According to r2SCAN meta-GGA, Au6Ca2Sr (Immm, #71) has an absolute value of the nuclear quadrupole coupling constant of calcium of 0.731 MHz and a highest nuclear quadrupole resonance frequency of calcium of 0.151 MHz.
According to r2SCAN meta-GGA, Ga3N3Nb4V2 (C2/c, #15) has a V–N nearest-neighbor distance of 2.04 Å, a Nb–N nearest-neighbor distance of 2.14 Å and a V–Ga nearest-neighbor distance of 2.72 Å.